Computed values

When C16H15N3O2 [P-1, triclinic] is calculated with r2SCAN+rVV10, the average QTAIM charge of C is 0.31 e, the average QTAIM charge of H is 0.09 e, the average QTAIM charge of O is -1.24 e and the average QTAIM charge of N is -1.31 e.

When Mn2PtAl [I-4m2, tetragonal] is calculated with r2SCAN, the average QTAIM charge of Mn is 0.46 e, the average QTAIM charge of Pt is -2.46 e and the average QTAIM charge of Al is 1.54 e.

We ran r2SCAN on Mg3ZrRh3 [Cmmm] and found that its average QTAIM charge of Mg is 1.51 e, its average QTAIM charge of Zr is 1.46 e and its average QTAIM charge of Rh is -2.00 e.

When In4Sn3 [R-3m] is calculated with r2SCAN, the average QTAIM charge of In is 0.13 e and the average QTAIM charge of Sn is -0.18 e.

When Nb2AuN [Cmcm, orthorhombic] is calculated with r2SCAN, the average QTAIM charge of Nb is 1.36 e, the average QTAIM charge of Au is -0.97 e and the average QTAIM charge of N is -1.75 e.

We ran r2SCAN on Sc2Pd5Al [Pbam, orthorhombic] and found that its average QTAIM charge of Sc is 1.66 e, its average QTAIM charge of Pd is -0.99 e and its average QTAIM charge of Al is 1.64 e.

When La2IrPtZn4 [Amm2, orthorhombic] is calculated with r2SCAN, the average QTAIM charge of La is 1.47 e, the average QTAIM charge of Ir is -1.44 e, the average QTAIM charge of Pt is -1.40 e and the average QTAIM charge of Zn is -0.03 e.

When LaAc3S6 [R-3, rhombohedral] is calculated with r2SCAN+rVV10, the average QTAIM charge of La is 1.94 e, the average QTAIM charge of Ac is 2.11 e and the average QTAIM charge of S is -1.38 e.